DFT results

Crystal; Symmetry; System; Method; Remark; Result
NiPdGe (100); P4/nmm; 3.6 Å thick film; PBE; doubtful; density of states within about 0.2 eV of the Fermi level 0.378 states/eV per atom
Pt2CoFe (110); Pmmm; 6.6 Å thick film; PBEsol; -; "density of states within about 0.2 eV of the Fermi level 1.038 states/eV per atom; spin polarisation near the Fermi level -61.62 %; largest spin moment on one atom 3.103 μB"
Ti2SiGe (100); C2/m; 6.5 Å thick film; PBE; -; density of states within about 0.2 eV of the Fermi level 0.686 states/eV per atom
NaCl-type gadolinium monosulfide (110); -; 7.8 Å thick film; PBEsol; "not the ground state; doubtful"; "density of states within about 0.2 eV of the Fermi level 1.022 states/eV per atom; spin polarisation near the Fermi level -50.83 %"
Ru2SrAs2 (100); I4/mmm; 6.3 Å thick film; PBEsol; -; density of states within about 0.2 eV of the Fermi level 0.643 states/eV per atom
TiW; Cmmm; (100) surface, 7.8 Å film; LDA; -; density of states within about 0.2 eV of the Fermi level 1.214 states/eV per atom
TiZrC2 (010); Pmmn; 6.8 Å thick film; r²SCAN; -; density of states within about 0.2 eV of the Fermi level 0.157 states/eV per atom
Sn4Cu3Au (10-10); P-3m1; 10.8 Å thick film; r²SCAN; doubtful; density of states within about 0.2 eV of the Fermi level 0.444 states/eV per atom
Ni2Pd3Co (100); C2/m; 6.4 Å thick film; LDA; -; "density of states within about 0.2 eV of the Fermi level 1.400 states/eV per atom; spin polarisation near the Fermi level -73.61 %; largest spin moment on one atom 2.014 μB"
CsCl-type RuSc (110); -; 4.5 Å thick film; PBE; -; density of states within about 0.2 eV of the Fermi level 1.772 states/eV per atom
GaInSb2 (010); Cm; 5.7 Å thick film; PBEsol; doubtful; density of states within about 0.2 eV of the Fermi level 0.395 states/eV per atom
antimony (Sb); -; slab model of the (0001) surface, ca. 7 Å thick; LDA+SOC; doubtful; density of states within about 0.2 eV of the Fermi level 0.112 states/eV per atom
NiTiGeSi (100); Pmn21; 3.8 Å thick film; PBEsol; -; density of states within about 0.2 eV of the Fermi level 0.625 states/eV per atom
Ti3Hf; Pmmm; -; PBE; -; density of states within about 0.2 eV of the Fermi level 1.680 states/eV per atom
Ti3N2 (0001); R-3c; 7.2 Å thick film; PBEsol; -; density of states within about 0.2 eV of the Fermi level 0.881 states/eV per atom
WGeSi (100); Cmcm; 9.3 Å thick film; PBE; -; density of states within about 0.2 eV of the Fermi level 0.524 states/eV per atom